We ran DFT (PBE) on delafossite PdCoO2 (+2% (0001) biaxial strain) and found that its Fermi-surface average of vF is 5.344 10⁵ m/s.
When Ag2CuSn (space group P3m1) (at 5 GPa) is calculated with r²SCAN+rVV10 (remark: doubtful), the Fermi-surface average of vF is 9.642 10⁵ m/s.
We ran rev-vdW-DF2 on ZrN (zirconium nitride) (space group No. 194) (under uniaxial strain of -1% in the [0001] direction) (remark: doubtful) and found that its Fermi-surface average of vF is 4.690 10⁵ m/s.
We ran DFT (PBEsol) on PtCrO2 (space group R-3m) (on the lattice of PtCoO2) (remark: doubtful) and found that its Fermi-surface average of vF is 4.467 10⁵ m/s.
We ran DFT (PBE) on SnP (tin phosphide) (space group No. 194) (starting model isostructural with NiAs) and found that its Fermi-surface average of vF is 10.08 10⁵ m/s.
We ran DFT-LDA on NiAs-type CrSb (remark: doubtful) and found that its Fermi-surface average of vF is 3.535 10⁵ m/s.
When RuIr (space group P-6m2) (on the lattice of LiIr) is calculated with DFT (PBEsol), the Fermi-surface average of vF is 5.570 10⁵ m/s, the free-carrier plasma energy averaged over all directions is 8.818 eV, the unscreened plasma energy in the basal plane is 8.696 eV, the bare c-axis plasma frequency ωp,c is 9.059 eV, the (ρλ)_avg over directions is 4.410 10⁻¹⁶ Ω m² and the ρλ figure of merit for basal-plane transport is 4.859 10⁻¹⁶ Ω m².
When CaS3 (calcium sulfide) (space group No. 25) (P = 0.5 GPa) is calculated with DFT (PBE), the Fermi-surface average of vF is 13.03 10⁵ m/s.
When the Ni-Cu compound NiCu2 (space group No. 139) (in the unit cell of PtCu2) is calculated with DFT (PBEsol), the Fermi-surface average of vF is 4.106 10⁵ m/s.
We ran DFT (r2SCAN) on AuCu3-type ScIn3 (remark: doubtful) and found that its Fermi-surface average of vF is 6.063 10⁵ m/s.
When Ag (space group No. 229) is calculated with DFT-LDA, the Fermi-surface average of vF is 13.62 10⁵ m/s.
When Se (space group No. 51) (+1.2% (100) biaxial strain) is calculated with DFT-LDA (remark: doubtful), the Fermi-surface average of vF is 11.97 10⁵ m/s.